Computed values

ZnNi15Ti4 in P4/mmm was studied in r²SCAN, where its average Bader volume per Ti atom equals 8.8 Å3, its average Bader volume per Ni atom equals 12.0 Å3 and its average Bader volume per Zn atom equals 10.5 Å3.
Within r2SCAN+rVV10, CdDyRbBr6 in P-31c is found to have a minimum Cd–Br interatomic distance of 2.78 angstrom, a minimum Dy–Br interatomic distance of 2.79 angstrom and a minimum Rb–Br interatomic distance of 3.37 angstrom.